Simulation summary

DFT (PBE) run on Sr2Ag2AsPb [P-6m2], (11-20) surface, 4.7 Å film finished: calculated bandgap = 0.00 eV